First-principles data

DFT-r2SCAN predicts that an O vacancy near the interface of SiO2 on Si(110) (3.5 Å into the amorphous SiO2 from interface 1, at a site bonded to 2 Si, Fermi level at the VBM of Si, against O2 molecules) (remark: one site in one model; not converged with the cell's size; not checked against measurements) has a ΔEf, charge state +2 of 8.73 eV.
rev-vdW-DF2 predicts that Mo(CH3NCH2) adsorbed on Mo/N-terminated β-Mo2N(001) has a Mo-N bond length of the adsorbed species of 2.08 Å and a C-N bond length of the adsorbed species of 1.47 Å.
ωB97M-V/SMD//B3LYP-D4 predicts that the aqueous cleavage of the Si-N bond of Si(OH)3-N(CH3)2 (a cluster model of SiCN) by HF2⁻ (3 further explicit waters, etchant at 1 mol/L, associative path) (remark: this method missed its lab check) has an electronic energy of the entrance-channel complex relative to the separated-reactant asymptote of -83.4 kJ mol⁻¹, an electronic energy of the first transition state (Si-F bond formation) relative to the separated reactants of -67.4 kJ mol⁻¹, a ΔE_elec of the intermediate (adduct) vs. separated reactants of -127.6 kJ mol⁻¹, an electronic energy of TS2 (Si-N bond cleavage and H transfer) relative to the separated reactants of -107.7 kJ mol⁻¹ and an electronic energy of the post-reactive complex measured from the reactants at infinite separation of -141.7 kJ mol⁻¹.
HSE06 on r²SCAN geometries gives an O atom (bonded to 2 In and 2 Ga at 1.89 to 2.57 Å) in amorphous oxide with a metal composition of In:Ga:Zn = 2:2:1 (defect-free, quenched sample 2) (remark: such values missed their lab check; a learned potential made the glass) a ¹⁷O NMR quadrupolar coupling parameter C_Q of -3.09 MHz.
transition-state theory on r²SCAN+rVV10 predicts that the reaction MoOCl4 → MoOCl3* + Cl* at a full inhibitor layer of aniline (bound by aniline → C6H6N* + ½ H2; 4.5 per nm²) on bare TiN(100) (1.78 nm² cell, gas at 10 Pa) (remark: not checked against measurements; an unconfirmed saddle; its electronic state is in doubt; other bonds change too; the adsorbed precursor is ionized, so this holds only at about one per cell; the product can fall back, so it assumes a further step that takes 1 s; the top may be a constrained point on the way into the layer; with estimated vibrations) has a log10(r_net / s⁻¹) per site at 250 °C, competing reactions neglected of -5.2, a log10(r_net / s⁻¹) per site at 400 °C, competing reactions neglected of -7.0 and a log10(r_net / s⁻¹) per site at 550 °C, competing reactions neglected of -8.3.
HSE06 ΔSCF on r²SCAN geometries predicts that an O atom (of a hydroxyl; neighbours Zn at 2.01 Å (which has 4 O), Ga at 2.03 Å (4 O); H at 0.984 Å; 0.98 Å from the defect) at interstitial H (charge -1; as a hydroxyl; nearest metals Zn at 2.6 Å, Ga at 2.6 Å, Ga at 2.7 Å, In at 3.3 Å and In at 3.3 Å) in amorphous oxide with a metal composition of In:Ga:Zn = 1:3:2 (remark: a learned potential made the glass; metals trap two of the electrons, and in HSE06 such forms are almost never as stable as charge +1; without the cell's charged background, about 0.2 eV higher per unit of positive charge) has an O 1s BE shift vs. mean O BE of the defect-free film of 0.92 eV.
DFT-r2SCAN predicts that an O atom (bonded to 1 In, 2 Ga and 1 Zn; 3.79 Å from the defect) at an O vacancy (charge +2; the missing O was bonded to 2 In and 1 Ga; nearest metals Ga at 2.1 Å, In at 2.4 Å, In at 2.8 Å, Ga at 3.5 Å and In at 3.8 Å) in a-InGaZnO4 model prepared by cooling at 270 K/ps (remark: such values missed their lab check; a learned potential made the glass; includes a lasting rearrangement of the glass) has a ¹⁷O NMR quadrupolar coupling parameter C_Q of -2.49 MHz and an EFG asymmetry parameter η of 0.54.
PBE0-D3(BJ)/SMD//B3LYP-D4 predicts that the formation of P(O)(OH)2(OBF(OH)) and Si(OH)4 from H3PO4 and Si(OH)3(OBF(OH)) in water (undissociated molecules at 1 mol/L in pure water, no explicit solvent) (remark: checked against only a few measurements) has a ΔG of reaction (25 °C) of 7.7 kJ mol⁻¹.
HSE06 on r²SCAN geometries gives interstitial Sc in amorphous InGaZnO4 (charge +3, Fermi level at mid-gap, mean over cells' lowest sites) (remark: not checked against measurements; a learned potential made the glass) an incorporation energy relative to an isolated Sc atom of -12.21 eV.
ωB97M-V//ωB97X-D3(BJ) predicts that the electron-impact fragmentation of AcOH gas into a rearranged OAc⁺ cation and the atomic anion H⁻ (parent molecule: acetic acid) (remark: not checked against measurements) has a thermochemical reaction threshold ΔE(0 K) of 11.52 eV.
transition-state theory on r²SCAN+rVV10 (no better than guessing on published processes) gives the initial uptake of (cyclopentadienyl)tris(dimethylamido)hafnium after the inhibitor diethyl sulfide (100 Pa; a full layer wherever it stays) on clean Cu(111) compared with amorphous HfO2 with an OH density of 6.7 nm⁻² (precursor at 10 Pa) (remark: this method missed its lab check on sticking probabilities; first steps on ideal surfaces, not a film's selectivity; one patch of a glass that a learned potential made; this approach missed its lab check on selectivity; uptake on Cu(111) is rough) a log10(R_Cu(111)/R_HfO2) for uptake at 150 °C of 0.0, a log10(R_Cu(111)/R_HfO2) for uptake at 250 °C of -12.5 and a log10(R_Cu(111)/R_HfO2) for uptake at 350 °C of -0.8.
transition-state theory on PBEsol predicts that Mo/Rh(111) (single adatom, 1.5% biaxial tensile strain) (remark: not checked against measurements) has a site-to-site jump frequency per path along the easiest direction at 25 °C of 43000 s⁻¹, a site-to-site jump frequency per path along the easiest direction at 100 °C of 1.7e+06 s⁻¹, a site-to-site jump frequency per path along the easiest direction at 250 °C of 1.1e+08 s⁻¹ and a site-to-site jump frequency per path along the easiest direction at 400 °C of 1.1e+09 s⁻¹.
r²SCAN ΔSCF on r²SCAN+rVV10 geometries predicts that a surface Ru atom (bonded to H, 6 Al and 4 Ru; 0.1 Å above the adsorbate-free surface's top heavy atom) beside reacted SiH(NMe2)3 (split into C6H18N3Si (on Ru) and H (on Ru)) on bare, unpassivated (110) RuAl (coverage 1.00 per nm²) (remark: its lab check passed, but had no case like this; other products may be lower) has a Ru 3d5/2 binding energy shift relative to the substrate peak of -0.09 eV, a Ru 3d5/2 initial-state shift vs. the substrate line of 0.03 eV and a relaxation contribution to the Ru 3d5/2 chemical shift with respect to the substrate peak of -0.12 eV.
HSE06 (relaxed in HSE06) gives interstitial N2 in a-InGaZnO with In:Ga:Zn = 3:1:2 (at a site beside a void where it rests at charge 0 as an N2 molecule, with N bonded to no metal, and N bonded to In at 2.47 Å, Fermi level at the conduction band minimum, against N2 gas) (remark: a learned potential made the glass; not checked against measurements; without dispersion; one site in one model) a ΔEf (charge 0) of 2.39 eV.
rev-vdW-DF2 predicts that the reaction CH3OH* → CH3O* + H* on Mo(110) precovered with 1.7 PhEt per nm² (1.75 nm² cell, PhEt: ethylbenzene) (remark: the search may have missed a lower arrangement of the layer) has a r(O···H) of the scissile bond in the transition structure of 1.17 Å, a modulus of the imaginary harmonic frequency of the transition structure on a rigid slab of 982 cm⁻¹, a net Bader charge on the adsorbate in the activated complex of -0.39 e and a ZPE correction to Ea,fwd of -0.18 eV.
r²SCAN+rVV10 predicts that monoclinic (P21/c) HfO2 with Cr on 18.8% of the cation sites and compensating vacancies on 4.69% of the O sites (stress-free, one quasi-random Hf26Cr6O61 cell) (remark: not checked against measurements) has a direction-averaged optical permittivity of 4.70.
TASK predicts that O-vacancy defect near the interface between Al2O3 and Si(001) (4.3 Å into the amorphous Al2O3 from interface 1, the upper (001) face of Si against Al2O3, at a site bonded to 3 Al) (remark: one site in one model; a metastable level in HSE06; includes a wider rearrangement of the stack; an unsure charge correction; the same calculation in HSE06 missed its lab check) has an E(+1/0) − EV, with EV of Si of 0.81 eV.
LAK on r²SCAN geometries gives an O atom (bonded to 2 In and 2 Ga; 3.54 Å from the defect) at an O vacancy holding one H (charge -1; as H on metal; the missing O was bonded to 3 In and 1 Ga; nearest metals In at 2.1 Å, Ga at 2.2 Å, In at 2.5 Å, In at 2.7 Å and In at 3.7 Å) in a-InGaO (In:Ga = 3:1) (remark: such values missed their lab check; a learned potential made the glass; it may ionize in a larger cell; metals trap two of the electrons, and in HSE06 such forms are almost never as stable as charge +1; the sign means little, as η is near 1) a ¹⁷O NMR quadrupolar coupling parameter C_Q of -1.58 MHz.
rev-vdW-DF2 gives a 5-layer stack of BN in Ab Ba Cb Ba Ab stacking (sites lettered from the bottom, anions in capitals) (remark: not checked against measurements) a difference in mean electrostatic potential at the atomic sites (layer 2 minus layer 1, counted from the bottom) of 24.2 mV, a difference in mean electrostatic potential at the atomic sites (layer 3 minus layer 2, counted from the bottom) of -132.9 mV, a difference in mean electrostatic potential at the atomic sites (layer 4 minus layer 3, counted from the bottom) of 132.9 mV and a difference in mean electrostatic potential at the atomic sites (layer 5 minus layer 4, counted from the bottom) of -24.2 mV.
r²SCAN-D4//ωB97X-D3(BJ) gives gas-phase SeOF2 fragmenting into SeF2 and atomic oxygen (remark: not checked against measurements) an energy required to break the bond at T = 0 K of 4.76 eV.
DFT-HSE06 gives the S_Si–V_Si complex in diamond cubic Si (Fd-3m, cubic) (charge +1, spin 1/2, about Cs symmetry, nucleus: Si with 4 Si at 2.35 to 2.36 Å, 5.92 Å from the atom with the most spin, mean of 2 alike) (remark: the isotropic part lacks core polarization) an isotropic hyperfine interaction with the ²⁹Si nucleus of -11.1 MHz and an anisotropic HF interaction constant b for ²⁹Si (defined by A∥ = a + 2b) of -2.00 MHz.
PBEsol on rescaled r²SCAN geometries gives a free-standing 0.43 nm diameter [2-1-10] nanowire of WC (P-6m2) (4 atoms per repeat, as W2C2, 300 K, current along the wire) (remark: not checked against measurements; partly reconstructed from the ideal cut) a G_ball of 3.00 G₀, a specific ballistic conductance Gb/A of 1.63 ×10¹⁵ S/m², an area-normalized ballistic conductance relative to bulk of 5.39 and a conductivity relative to bulk at the same constant relaxation time of 6.99.
r²SCAN+rVV10 gives a free-standing (110) slab of monoclinic (P21/c) ZrO2 with 8 cation layers (with 1 H2O taken up on each face per 39 Å² cell) (remark: not checked against measurements) an expansion (+) or contraction (−) of the 1–2 cation layer spacing relative to bulk (numbering starts at the outermost layer, both faces averaged) of -11.1 %, an expansion (+) or contraction (−) of the 2–3 cation layer spacing relative to bulk (numbering starts at the outermost layer, both faces averaged) of 4.8 %, an expansion (+) or contraction (−) of the 3–4 cation layer spacing relative to bulk (numbering starts at the outermost layer, both faces averaged) of -3.4 % and an expansion (+) or contraction (−) of the 4–5 cation layer spacing relative to bulk (numbering starts at the outermost layer, both faces averaged) of 2.2 %.
ωB97M-V//ωB97X-D3(BJ) gives the Co(CO)2⁻ + I dissociation channel of isolated CoI(CO)2⁻ (remark: not checked against measurements; unsure, as CCSD(T) disagrees; spin-contaminated; a ground state's spin is unsure) a reaction energy for dissociation at 0 K of 3.69 eV.
ωB97M-V//ωB97X-D3(BJ) predicts that ion-pair production in the gas phase (e + PH2(SiH3) → SiH3⁺ + PH2⁻ + e) (remark: not checked against measurements) has a thermochemical reaction threshold ΔE(0 K) of 9.81 eV.
HSE06 on r²SCAN geometries gives a hydroxyl's H at interstitial H (charge -1; with two electrons trapped on metals) in amorphous In-Zn oxide (In:Zn = 2:1) (remark: such values missed their lab check, which had only other elements; a learned potential made the glass; most sites may ionize in a larger cell; some sites aren't minima in HSE06; most sites include a lasting rearrangement of the glass; most sites are probably less stable than at charge +1) a ²H nuclear quadrupole coupling constant C_Q (mean absolute value, 8 sites) of 0.245 MHz, a minimum magnitude of the ²H quadrupolar coupling constant C_Q over 8 sites of 0.197 MHz, a largest ²H NMR quadrupolar coupling magnitude C_Q in a set of 8 sites of 0.294 MHz and a 1σ spread in the magnitude of C_Q(²H) across 8 sites of 0.032 MHz.
rev-vdW-DF2//r²SCAN+rVV10 predicts that the reaction Zn(CH3)* + F* + Al(CH3)3(g) → Zn(CH3)2* + AlF(CH3)2(g) at a top Zn atom (originally bonded to 5 F) on ZnF2(110) (1.65 nm² cell) (remark: not checked against measurements; a state may be metastable) has a ligand-uptake reaction energy of 0.56 eV.
ωB97M-V with measured sublimation enthalpies and rev-vdW-DF2's formation energy of the solid gives the reaction 3 Ir(CH2CHCH2)3(g) + 5 SiH3N(CH3)2(g) → Ir3Si5(s) + 32/3 CH3CHCH2(g) + 5 HCN(g) + 21/2 H2(g) (remark: this method missed its lab check) a heat of reaction at 298 K (ΔH) of -1.11 eV.
B3LYP-D4/C-PCM gives the first transition state in the aqueous cleavage of the Si-O bond of Si(OSiH3)(OH)2-OSiH3 (a cluster model of SiO2) by water (helped by ethylenediamine) (3 further explicit waters, etchant at 1 mol/L, associative path; at this point: Si-O forms and 2 H transfers) a Si–O_LG distance (LG: leaving group) of 1.724 Å, an imaginary-mode frequency νi (magnitude) of 507 cm⁻¹, a r(Si–O, forming) of 1.927 Å and a ∠(forming bond, bond to LG) of 177 °.
detailed balance with unit sticking on RPBE//rev-vdW-DF2 gives CH2CHCHCH2 on Ir(211) (remark: the same calculation in rev-vdW-DF2 missed its lab check on binding energies) a log10(k_des/s⁻¹) at 200 °C of -5.3, a log10(k_des/s⁻¹) at 300 °C of -1.3 and a log10(k_des/s⁻¹) at 400 °C of 1.6.
ωB97M-V/SMD//B3LYP-D4 with 12 explicit outer waters predicts that the complexation reaction [BF(OH)2(H2O)] + HF ⇌ [BF2(OH)(H2O)] + H2O in aqueous medium (remark: not checked against measurements, and ωB97M-V/SMD's mean absolute error on binding constants is 1.8 log units) has a log K at 25 °C of 3.9 and a ΔrG° at 25 °C of -22.1 kJ mol⁻¹.
DFT-PBEsol gives the Σ3 (110) twist grain boundary in CsCl-type IrAl (remark: not checked against measurements) a specific grain boundary energy of 0.663 J/m².